{"formula": "MgY2La", "sg": "P4mm", "xc": "DFT (r2SCAN)", "total magnetic moment per atom [μ_B/atom]": 0.00}
{"formula": "Sb4S5Cl2", "sg": "Pnma", "xc": "r2SCAN+rVV10", "DOS effective mass md* of the conduction band [m_0]": 0.61, "300 K effective density of conduction-band states NC [cm⁻³]": 1.2e+19, "energy separation between the two lowest conduction bands [eV]": 0.04, "hole effective mass mp* [m_0]": 1.2, "hole DOS effective mass [m_0]": 2.0, "hole effective density of states (Nv) at 300 K [cm⁻³]": 7.2e+19}